First-principles data

r2SCAN run on Sc2Te3 [R-3c] finished: total magnetic moment per atom = 0.00 μB per atom
PBEsol run on Mn2Fe3Al4 [P-3m1] (remark: the magnetic order is undecided) finished: total magnetic moment per atom = 0.00 μB per atom